Formula	Symmetry	Case	Functional	Remark	Isotropic ⁷³Ge hyperfine coupling a [MHz]	Axial ⁷³Ge hyperfine coupling b (A∥ = a + 2b) [MHz]
diamond-cubic germanium	Fd-3m	substitutional gold (Au<sub>Ge</sub>), at the measured lattice, charge -2, spin 1/2, about Cs symmetry, nucleus: Ge with 3 Ge at 2.41 to 2.46 Å and 1 Au at 2.42 Å, 3.89 Å from the atom with the most spin, mean of 2 alike	DD-PBE0 on HSE06 geometries	sensitive to the k-mesh; the isotropic part lacks core polarization	-13.8	-2.09
tetragonal germania	-	pair made of an arsenic dopant on a germanium site and an arsenic dopant on a germanium site (As<sub>Ge</sub>–As<sub>Ge</sub>), charge +1, spin 1/2, about C2v symmetry, nucleus: Ge with 6 O at 1.85 to 1.92 Å, 2.87 Å from the atom with the most spin	r²SCAN on HSE06 geometries	this charge is never the stable one; the isotropic part lacks core polarization	-28.1	-0.05